Simulation summary

1. Sc₂In₂TeSe₃ (space group R3m): DFT-PBEsol energy relative to the composition-weighted average of ScInTe₂ and ScInSe₂ in their R3m forms 1.742 meV/atom